According to PET-MAD-S 1.6 (machine-learned potential), a neutral vacant Al site (VAl) (6-fold site) in intermetallic Sr3Al11 (Immm, orthorhombic) (aluminum-rich, 42 atoms/cell) has an E_form of 0.9 eV.

According to HSE06, a neutral In antisite on the Ca site (InCa) in intermetallic CaPdIn5 (P4/mmm, tetragonal) (28-atom cell, μi = μi(pure element)) (remark: doubtful: it includes the strain energy of another functional's geometry) has an E_form of 2.3 eV.

At the HSE06 level, the (11-20) surface of barium palladium arsenide BaPdAs (P-6m2, hexagonal) (thickness t = 4.3 Å) shows a calculated electronic band gap of 0.0 eV.

At the HSE06 level, intermetallic HfNbMn2 (110) (Fm-3m, cubic) (thickness t = 4.3 Å) shows a magnetic moment per atom of 0.9 Bohr magnetons per atom.

At the r2SCAN+SOC level, intermetallic CaRhBi (100) (Pnma, orthorhombic) (thickness t = 3.6 Å) (remark: doubtful: the gap is so narrow that the bands may be crossed or inverted) shows a calculated Eg^dir of 0.398 eV.

According to MACE-MPA-0 (machine-learned potential), the (110) surface of Cs2OsCl6 (Fm-3m) (10.8 Å film) has a surface energy per unit area of 0.1 J/m^2.

According to PET-OMat-S (machine-learned potential), intermetallic Co3Ga2 (P4/mmm, tetragonal) has a K0 of 172 GPa.

According to GW (G0W0@r2SCAN), Cu2HgBr3I (P1, triclinic) has a calculated widest DOS gap near the Fermi level EF of 0.986 eV and a calculated energy of the lowest unoccupied state relative to the highest occupied state of 0.986 eV.